| crystal | space group | case | method | distance from the B atom to its nearest neighbour, Zr (charge -3) [Å] | displacement of the B atom from the lattice site (charge -3) [Å] |
|---|---|---|---|---|---|
| HfZrO4 | Cmmm | B on O's site, on the 4j site with 2 Hf + 1 Zr neighbours at a mean 2.10 Å | DD-RSH-CAM | 2.14 | 0.72 |